WF6 on hydroxylated β-Ga2O3(010) with 5.8 nm⁻² terminal and 5.8 nm⁻² bridging OH, molecular adsorption, coverage 0.73 nm⁻²; r2SCAN+rVV10 (remark: at best metastable, as a reacted form is lower in r2SCAN+rVV10; a bond of the surface opens); deformation energy of the surface: 3.98 eV; deformation energy of the adsorbate: 3.98 eV; interaction energy of the deformed adsorbate and surface: -9.27 eV; nonlocal dispersion term of the adsorption energy: -0.52 eV
Si2ON2 in #36, Cl-on-N substitution (ClN), μ_i = μ_i(pure element) for every species; r2SCAN with HSE06 band edges (remark: not converged with the cell's size; not checked against measurements); formation energy with Fermi level in mid gap: 5.49 eV; most stable charge with Fermi level in mid gap: 0.00 e
GaN, defect pair of a Li-on-Ga substitution and interstitial H (Li_Ga–H_i), μ_tot(q = 0) = 1 μB, μ_tot(q = -1) = 0 μB; DD-r2SCAN (remark: such barriers missed their lab check, and real ones can be far lower); classical capture barrier from the configuration-coordinate curves (electron capture at charge 0): 1.38 eV
V_O–H complex near the a-Al2O3/a-InGa3Zn2O8 interface, within non-crystalline Al2O3, 2.0 Å from interface no. 1; HISS (remark: one site in one model; one charge is only metastable; the passivant doesn't stay bonded at the defect; includes a wider rearrangement of the stack; an unsure charge correction; the same calculation in HSE06 missed its lab check); transition level above valence band of amorphous InGa3Zn2O8 (+3/+1): 4.17 eV
gaseous NC4H8, name: the neutral radical of the pyrrolidino ligand; binary-encounter-Bethe (BEB) theory on Hartree-Fock orbitals with an ωB97M-V threshold (remark: not checked against measurements); electron-impact ionization rate coefficient (Maxwellian electrons, kT = 2 eV): 2e-16 m³/s; electron-impact ionization rate coefficient (Maxwellian electrons, kT = 3 eV): 1.7e-15 m³/s; electron-impact ionization rate coefficient (Maxwellian electrons, kT = 5 eV): 1.3e-14 m³/s; electron-impact ionization rate coefficient (Maxwellian electrons, kT = 10 eV): 7.2e-14 m³/s
gaseous SeI4, name: selenium tetraiodide; ωB97X-D3(BJ); zero-point energy: 0.076 eV; lowest harmonic wavenumber: 42 cm-1; highest harmonic wavenumber: 282 cm-1
amorphous multicomponent oxide with In, Ga and Zn cations in a mole ratio of 2:1:1, In atom (with a share of the trapped electrons; neighbours O at 2.12, 2.20, 2.27, 2.31 and 2.48 Å; nearest metal In at 2.91 Å; 4.33 Å from the defect) at interstitial H (charge -1; as a hydroxyl; nearest metals Zn at 2.1 Å, Zn at 2.3 Å, Ga at 2.3 Å, In at 2.7 Å and In at 3.0 Å); LAK ΔSCF on r2SCAN geometries (remark: not checked against measurements; a learned potential made the glass; it may ionize in a larger cell; metals trap two of the electrons, and in HSE06 such forms are almost never as stable as charge +1; without the cell's charged background, about 0.2 eV higher per unit of positive charge); core-level In 3d binding-energy shift (relative to its element's mean in the defect-free film): -1.00 eV
Ir(acac)(CO)2 adsorbed on the Ir(211) surface, acac: acetylacetonate; rev-vdW-DF2 (remark: this method missed its lab check); adsorption energy (negative if bound): -4.36 eV; formation energy (against Ir(s), CH4(g), H2O(g) and H2(g)): 5.38 eV
gas-phase dissociative ionization e⁻ + Nb(NtBu)(NEt2)3 → Nb(NEt2)3 + NtBu⁺ (rearranged) + 2 e⁻; PBE0-D3(BJ)//ωB97X-D3(BJ) (remark: not checked against measurements); thermochemical threshold energy at 0 K: 11.42 eV
Zn substituting for one Ru atom at a depth of 3.0 Å in Ru(10-10); BEEF-vdW on rescaled rev-vdW-DF2 geometries (remark: the same calculation in rev-vdW-DF2 missed its lab check on pure metals); substitution energy (Zn taken from solid Zn, Ru returned to solid Ru): 0.53 eV; segregation energy (from the like site 4.6 Å deep, negative if this site is favored): 0.09 eV
methylated a-SiO2 slab modeling SiOCH, bearing 2.8 Si-CH3 groups and 1.4 OH groups per nm², reaction O-H* + MoCl5 → O-MoCl4* + HCl at a full inhibitor layer of acetic acid (bound by AcOH + OH* → C2H3O2* + H2O; 0.7 per nm²), slab cell with a surface area of 1.45 nm²; r2SCAN+rVV10 (remark: one patch of a glass that a learned potential made; the slab may have a lower form); Bader charge of the reacting O atom at the transition state: -1.35 e; Bader charge of the reacting H atom at the transition state: 0.51 e; Bader charge of the reacting Mo atom at the transition state: 2.18 e; Bader charge of the reacting Cl atom at the transition state: -0.48 e
the gas-phase reaction YCl3(C2H4) → YCl3 + C2H4; a collision-limit estimate on r2SCAN-D4//PBE0-D3(BJ) (remark: not checked against measurements); log10 of an upper bound on the high-pressure rate constant in s⁻¹ (200 °C): 8.1; log10 of an upper bound on the high-pressure rate constant in s⁻¹ (300 °C): 9.6; log10 of an upper bound on the high-pressure rate constant in s⁻¹ (400 °C): 10.6
hydrogen-passivated Si(100)-2×1 surface with a single H on every dimer atom, O atom (bonded to 2 Si of the surface) of reacted MoO2Cl2 (split into Cl2HMoO (with H from the slab, on Si) and O (on Si)), surface coverage 0.85 nm⁻²; HSE06 ΔSCF on r2SCAN+rVV10 geometries (remark: not checked against measurements; other products may be lower); core-level O 1s binding-energy shift (relative to O bonded to Mo in gaseous MoO2Cl2): -2.73 eV
clean (100) surface of TiN, reaction Ru(PhEt)(Et-chd) → Ru(PhEt)* + Et-chd* (Ru(PhEt)(Et-chd) = (1-ethyl-1,4-cyclohexadiene)(ethylbenzene)ruthenium), slab cell with a surface area of 1.16 nm²; rev-vdW-DF2//r2SCAN+rVV10 (remark: r2SCAN+rVV10 missed its lab check on barriers; a lower path may exist; crowded by its periodic images; other bonds change too; the saddle may be that of another motion); transition-state energy (relative to the separated reactants): 0.39 eV
aqueous reaction HF + H13FSi9 (SMILES F[Si]12[SiH2][SiH]3[SiH2][SiH]([SiH2][SiH]1[SiH2]3)[SiH2]2) → H14F2Si9 (SMILES F[Si]1(F)[SiH2][SiH]2[SiH2][SiH2][SiH2][SiH]([SiH2]2)[SiH2]1), non-ionized species at 1 mol·L⁻¹ in pure water, solvent not modeled explicitly; ωB97M-V/SMD//B3LYP-D4 (remark: checked against only a few measurements; the continuum hydrates HF too weakly); Gibbs energy of reaction at 25 °C: -105.1 kJ/mol; electronic energy of reaction: -134.9 kJ/mol
amorphous InGaZnO4 of low density (4.75 g/cm³), O atom (bonded to 2 In and 1 Zn at 1.89 to 2.10 Å), defect-free, quenched sample 5; r2SCAN (remark: such values missed their lab check; a learned potential made the glass); quadrupole coupling C_Q of ¹⁷O: 5.11 MHz; field-gradient asymmetry η: 0.35
HfCl4 adsorbed on hydroxylated bixbyite In2O3(111), with 3.4 bridging OH per nm², coverage 0.56 per nm², intact; ωB97M-V//r2SCAN+rVV10 (remark: not checked against measurements; at best metastable, as a reacted form is lower in r2SCAN+rVV10; a bond of the surface opens); adsorption energy (negative if bound): -3.30 eV
rutile TiO2 supercell (8 formula units) with 1 Ba and 2 Ta substituting for Ti atoms, lowest-energy config. found, stress = 0, SG Cm, ideal rutile axes, a ≤ b; PBEsol (remark: not checked against measurements; the rutile cell is probably only metastable; the rutile cell is partly reconstructed); lattice constant a: 5.286 Å; lattice constant b: 5.286 Å; lattice constant c: 3.068 Å; volume per formula unit: 41.25 Å³; largest deviation of a cell angle from 90°: 15.6 degrees
Hf(NH)Br* → Hf(NH)* + Br* on Hf/N-terminated HfN(100); harmonic transition-state theory on r2SCAN+rVV10//rev-vdW-DF2 (remark: the same calculation in rev-vdW-DF2 missed its lab check on barriers; the program warned about an electronic state); log10 of the forward rate constant in s⁻¹ (200 °C): 3.0; log10 of the forward rate constant in s⁻¹ (300 °C): 4.7; log10 of the forward rate constant in s⁻¹ (400 °C): 5.9; log10 of the backward rate constant in s⁻¹ (300 °C, per site at unit coverages): 11.3
interstitial H at the coincidence interface of Si-terminated CoSi2(111) with bcc Ta(110), areal solute density 1/1.22 nm⁻², commensurate 5:8 surface cells, θ = 24.7°, ε(Ta) = 0.5%, -1.5%; r2SCAN (remark: not checked against measurements; an idealized interface, with no sites tried inside the Ta; the conductor would break within itself first); free-surface segregation energy from an interstitial site in bulk CoSi2 (negative if bound) (solute on the CoSi2 fracture surface): -1.45 eV
gas-phase dissociative ionization e⁻ + Ni(acac)2 → Ni(acac) + acac⁺ (rearranged) + 2 e⁻, acac: acetylacetonato; ωB97M-V//ωB97X-D3(BJ) (remark: not checked against measurements; a ground state's spin is unsure; spin-contaminated); thermochemical threshold energy at 0 K: 12.02 eV
freestanding Hf0.5Zr0.5O2 membrane with (100) faces and 6 cation layers, derived from the polar oIII polymorph (Pca2_1), polar axis c, Hf and Zr in alternate planes, 1×2 cell, bare, doped with 1 Sr for Hf and 1 O vacancy per 51 Å² cell, dopants in the middle layers; r2SCAN+rVV10 (remark: not checked against measurements); solution energy (taking up rock-salt SrO and giving off monoclinic HfO2): 1.312 eV per Sr
gas-phase reaction Ga(OEt)3 + NH3 → Ga(NH2)(OEt)2 + EtOH; transition-state theory on PBE0-D3(BJ) (remark: not checked against measurements; the saddle lies below the separated products; the reactants first form a complex; the barrier from the reactants' complex may be much higher); log10 of the rate per molecule in s⁻¹ under 100 Pa of the co-reactant (200 °C): 5.6; log10 of the rate per molecule in s⁻¹ under 100 Pa of the co-reactant (300 °C): 5.1; log10 of the rate per molecule in s⁻¹ under 100 Pa of the co-reactant (400 °C): 4.7
gaseous Ga(NMe2)3, name: tris(dimethylamido)gallium; ωB97X-D3(BJ); Hirshfeld charge on the Ga atom: 0.55 e; Hirshfeld charge on each dimethylamido ligand: -0.18 e